Calculated properties

Crystal & Space group & Functional & Remark & Result & experimental value \\
\hline
NdRh6TlB2 & Fm-3m, no. 225 & r²SCAN & 4f moments left out; the magnetic order is undecided & maximum local magnetic moment 0.20 Bohr magnetons; magnetisation μ_0M 0.09 T; magnitude of the spin polarisation of the Fermi-level density of states 7 %; energy of the lowest non-ferromagnetic order relative to the ferromagnetic state 2 meV per magnetic atom & - \\
KMn2O4 & P-1, no. 2 & r²SCAN+U & - & maximum local magnetic moment 3.30 Bohr magnetons; magnetisation μ_0M 0.00 T; energy of the lowest non-ferromagnetic order relative to the ferromagnetic state -22 meV per magnetic atom & - \\
Mn2RuP2 & P4_2/nmc, no. 137 & r²SCAN & - & maximum local magnetic moment 2.87 Bohr magnetons; magnetisation μ_0M 1.04 T; magnitude of the spin polarisation of the Fermi-level density of states 49 %; energy of the lowest non-ferromagnetic order relative to the ferromagnetic state 48 meV per magnetic atom & - \\
Na2Mn(CO3)2 & R-3, no. 148 & r²SCAN+U & - & maximum local magnetic moment 4.28 Bohr magnetons; magnetisation μ_0M 0.00 T; energy of the lowest non-ferromagnetic order relative to the ferromagnetic state -6 meV per magnetic atom & - \\
K2MnCr2Te5 & P3m1, no. 156 & r²SCAN+rVV10 & the magnetic order is undecided & maximum local magnetic moment 4.36 Bohr magnetons; magnetisation μ_0M 0.43 T; energy of the lowest non-ferromagnetic order relative to the ferromagnetic state 0.1 meV per magnetic atom & - \\
Sr4ZnTiOs2O12 & P-1, no. 2 & r²SCAN+U & - & maximum local magnetic moment 1.24 Bohr magnetons; magnetisation μ_0M 0.00 T; energy of the lowest non-ferromagnetic order relative to the ferromagnetic state -77 meV per magnetic atom & - \\
USiTe3 & R-3, no. 148 & PBE & - & maximum local magnetic moment 2.57 Bohr magnetons; magnetisation μ_0M 0.00 T; magnitude of the spin polarisation of the Fermi-level density of states 0.0 %; energy of the lowest non-ferromagnetic order relative to the ferromagnetic state 0.0 meV per magnetic atom & - \\
CrTiF5 & C2/c, no. 15 & r²SCAN+U+rVV10 & - & maximum local magnetic moment 3.07 Bohr magnetons; magnetisation μ_0M 0.00 T; energy of the lowest non-ferromagnetic order relative to the ferromagnetic state -2 meV per magnetic atom & saturation moment per atom 0.254 μB \\